Crystal; Case; Theory; Remark; 0 K thermochemical threshold energy [eV]
gas-phase dissociative electron attachment e⁻ + TaCl2(NMe2) → TaCl2⁻ + NMe2; -; ωB97M-V//ωB97X-D3(BJ); "not checked against measurements; a ground state's spin is unsure; spin-contaminated"; 2.40
gas-phase dissociative ionization e⁻ + Ti(NEtMe)4 → Ti(NEtMe)3⁺ (rearranged) + NEtMe + 2 e⁻; -; B2GP-PLYP-D3(BJ)//ωB97X-D3(BJ); not checked against measurements; 8.55
gas-phase dissociative ionization e⁻ + SiH(NMe2)3 → Si(NMe2)3 + H⁺ + 2 e⁻; -; PBE0-D3(BJ)//ωB97X-D3(BJ); not checked against measurements; 17.42
polar dissociation of an isolated RuH2(CO)3 molecule to RuH2(CO)2⁻ and CO⁺ by electron impact; -; B2GP-PLYP-D3(BJ)//ωB97X-D3(BJ); not checked against measurements; 14.16
the gas-phase dissociative ionization e⁻ + Ru(CO)4(thf) → Ru(CO)4 + THF⁺ + 2 e⁻; thf: tetrahydrofuran; PBE0-D3(BJ)//ωB97X-D3(BJ); not checked against measurements; 9.65
gas-phase dissociative electron attachment e⁻ + SiMe(CF3) → SiMe⁻ + CF3; -; CCSD(T)//ωB97X-D3(BJ); not checked against measurements; 2.32
gas-phase dissociative ionization e⁻ + TaO(OMe) → Ta(OMe) + O⁺ + 2 e⁻; -; PBE0-D3(BJ)//ωB97X-D3(BJ); not checked against measurements; 21.90
gas-phase dissociative ionization e⁻ + GaMe(OSiMe3) → Ga(OSiMe3) + CH3⁺ + 2 e⁻; -; r²SCAN-D4//ωB97X-D3(BJ); not checked against measurements; 10.96
the gas-phase dissociative ionization e⁻ + CHF2CF2CH2F → CHF2CF2⁺ + CH2F + 2 e⁻; parent molecule: 1,1,2,2,3-pentafluoropropane; B2GP-PLYP-D3(BJ)//ωB97X-D3(BJ); this method's mean absolute error is over its lab check's limit; 12.85
dissociation of an isolated RuCl2Br molecule into RuCl2 and Br⁻ upon capture of a free electron; -; ωB97M-V//ωB97X-D3(BJ); not checked against measurements; -1.49
gas-phase reaction e + RhCl3 → RhCl2 + Cl⁺ + 2e; -; r²SCAN-D4//ωB97X-D3(BJ); "not checked against measurements; a ground state's spin is unsure"; 15.34
the gas-phase ion-pair formation e⁻ + HfPhCl3 → HfCl3⁺ + Ph⁻ + e⁻; -; r²SCAN-D4//ωB97X-D3(BJ); not checked against measurements; 10.55
the gas-phase ion-pair formation e⁻ + SiS2 → SiS⁺ + S⁻ + e⁻; -; B2GP-PLYP-D3(BJ)//ωB97X-D3(BJ); not checked against measurements; 11.69
electron-induced heterolytic cleavage HfF4(C2H4) → HfF3(C2H4)⁺ + F⁻ in the gas phase; -; PBE0-D3(BJ)//ωB97X-D3(BJ); not checked against measurements; 9.83
gas-phase dissociative ionization e⁻ + IMe → C5H7N2⁺ (SMILES [CH2]n1[c-][n+](C)cc1) + H + 2 e⁻; parent molecule: 1,3-dimethylimidazol-2-ylidene; PBE0-D3(BJ)//ωB97X-D3(BJ); -; 10.80
gas-phase electron-impact dissociative ionization e + ReO3(NH2) → ReO2(NH2)⁺ + O + 2e; -; B2GP-PLYP-D3(BJ)//ωB97X-D3(BJ); not checked against measurements; 14.87
gas-phase dissociative electron attachment e⁻ + SeEtF → SeEt + F⁻; -; ωB97M-V//ωB97X-D3(BJ); not checked against measurements; 0.15
gas-phase DEA reaction OCH2CF3 + e⁻ → CF3CHO⁻ + H; parent molecule: 2,2,2-trifluoroethoxyl radical; B2GP-PLYP-D3(BJ)//ωB97X-D3(BJ); not checked against measurements; 0.50
the gas-phase ion-pair formation e⁻ + RuHF3 → RuHF2⁺ + F⁻ + e⁻; -; B2GP-PLYP-D3(BJ)//ωB97X-D3(BJ); "not checked against measurements; a ground state's spin is unsure"; 10.33
dissociation of an isolated O3 molecule into O2 and O⁻ upon capture of a free electron; parent molecule: ozone; CCSD(T)//ωB97X-D3(BJ); not checked against measurements; -0.70
the gas-phase dissociative ionization e⁻ + BiF4 → BiF3 + F⁺ + 2 e⁻; -; B2GP-PLYP-D3(BJ)//ωB97X-D3(BJ); not checked against measurements; 18.25
e + Hf(OH)2 → OH + Hf(OH)+ + 2e (dissociative ionization, gas phase); -; r²SCAN-D4//ωB97X-D3(BJ); not checked against measurements; 11.74
electron ionization of gaseous MgCl(NCO) with neutral loss of MgCl to leave NCO⁺ and 2 free electrons; -; r²SCAN-D4//ωB97X-D3(BJ); not checked against measurements; 16.28
gas-phase dissociative ionization e⁻ + Zr(NCO)(OMe)3 → Zr(OMe)3⁺ + NCO + 2 e⁻; -; ωB97M-V//ωB97X-D3(BJ); not checked against measurements; 11.10